DFT results

At the r2SCAN meta-GGA level, Cr on Al's site in GaAl7N8 in Cm (an ordered alloy, on the 4b site with 4 N neighbours at a mean 1.89 Å) shows a Cr site-projected magnetic moment inside the PAW augmentation sphere, defect charge +2 of 1.04 μB, a Cr site-projected magnetic moment inside the PAW augmentation sphere, defect charge +1 of 1.84 μB, a Cr site-projected magnetic moment inside the PAW augmentation sphere, defect charge 0 of 2.52 μB, a Cr site-projected magnetic moment inside the PAW augmentation sphere, defect charge -1 of 3.11 μB and a Cr site-projected magnetic moment inside the PAW augmentation sphere, defect charge -2 of 3.51 μB.
According to r2SCAN meta-GGA, Cr incorporated on the Zn sublattice (Cr(Zn)) in rhombohedral ZnInGaO4 in R3m has a Cr site-projected magnetic moment inside the PAW augmentation sphere, defect charge +1 of 2.59 μB.
At the r2SCAN meta-GGA level, a Cr interstitial defect (Cr(i)) in wurtzite AlN (remark: a lower state may be missing) shows a Cr site-projected magnetic moment inside the PAW augmentation sphere, defect charge +1 of 0.80 μB.
According to r2SCAN meta-GGA, Cr incorporated on the Ga sublattice (Cr(Ga)) in α-Ga2O3 has a Cr site-projected magnetic moment inside the PAW augmentation sphere, defect charge 0 of 2.64 μB.